compound  space group  system  method  remark  result
chalcostibite copper antimony disulphide  -  under uniaxial strain of +1% in the [001] direction  PET-OMat-S (machine-learned potential)  -  energy relative to the unstrained cell 0.295 meV/atom; uniaxial stress, positive in tension 0.448 GPa
BaAl2Se2Te2  Cccm  -  WC  -  calculated band gap 2.12 eV
Ru2PtNi  Pmmm  -  r2SCAN  -  formation energy 0.12 eV/atom
In3NAs2  P3m1  +2% isotropic strain within the (10-10) plane  PBEsol  -  calculated band gap 0.00 eV
YScAsTe  R3m  -  PBEsol  -  elastic constant C13 51.16 GPa; elastic constant C33 144.4 GPa; elastic constant C44 63.31 GPa; Drude plasma energy (mean over directions) 2.966 eV; Drude plasma energy (in the basal plane) 3.475 eV; Drude plasma energy (along c) 1.498 eV
Co2AlSi2  P-3m1  -  PBEsol  without LO-TO splitting  highest zone-center phonon frequency 438 cm-1
FeSi2  P4/mmm  -2% uniaxial strain along [001]  HSEsol  without LO-TO splitting  highest zone-center phonon frequency 629 cm-1
CdMoN2  P6_3/mmc  -  RPA@r²SCAN  -  formation energy -0.07 eV/atom
BeCu2SnS4  I-42m  -  HSE06  -  calculated band gap 1.34 eV
Hf3FeRh2  P4/mmm  -  SevenNet-0 (machine-learned potential)  doubtful: it relaxed to a cell whose proportions differ from the given one's by over 8%  lowest optical phonon at the zone centre (negative if imaginary) 46.16 cm⁻¹
ordered MgSe0.5Te0.5  R3m  -  PBEsol+D3(BJ)  -  volume 28.6 Å³/atom
RbLiCl2  P4/nmm  -  PET-OMat-S (machine-learned potential)  -  volume 27.1 Å³/atom